{"formula": "W3Cr", "sg": "Fm-3m", "xc": "SevenNet-l3i5 (machine-learned potential)", "atomic volume [Å³ per atom]": 15.0}
{"formula": "TaRhNiCu", "sg": "I-4m2", "xc": "r²SCAN", "atomic volume [Å³ per atom]": 13.3}
{"formula": "Ca6S5Se", "sg": "C2/m", "case": "at 4 GPa", "xc": "r²SCAN", "atomic volume [Å³ per atom]": 22.2}
{"formula": "Mg2SeS", "sg": "Pmc2_1", "xc": "PET-OMat-S (machine-learned potential)", "atomic volume [Å³ per atom]": 25.0}
{"formula": "Al3NP2", "sg": "Imm2", "xc": "AM05", "atomic volume [Å³ per atom]": 16.5}
{"formula": "CuGeNO", "sg": "Pmc2_1", "xc": "r²SCAN", "atomic volume [Å³ per atom]": 13.2}
{"formula": "GeSi5C2", "sg": "Amm2", "case": "at 1.5 GPa", "xc": "GFN1-xTB (tight binding)", "atomic volume [Å³ per atom]": 16.3}
{"formula": "Ti3Sn2S5Se5", "sg": "P3m1", "case": "at 4 GPa", "xc": "r²SCAN+D3(BJ)", "atomic volume [Å³ per atom]": 20.3}